Simulation summary

[Zn(C5H10NO2S)(H2O)3]⁺ cation in water, octahedral, singlet, ligand bound by 1 amine N, 1 carboxyl O and 1 thioether S; ligand, in any protonation state: L-methioninate by ωB97M-V/SMD//B3LYP-D4 with no outer waters -> intrinsic atomic orbital (IAO) charge of the Zn atom 1.52 e, intrinsic atomic orbital charge on the L-methioninate ligand -0.71 e, mean IAO charge of the aqua ligands 0.06 e, most positive IAO partial charge among the hydrogen atoms 0.433 e